[r2SCAN] rutile MgF2 [P42/mnm], Fe on Mg's site: Bader charge of the Fe atom (defect charge +1) = 2.12 e, Bader charge of the Fe atom (defect charge 0) = 1.58 e, Bader charge of the Fe atom (defect charge -1) = 0.93 e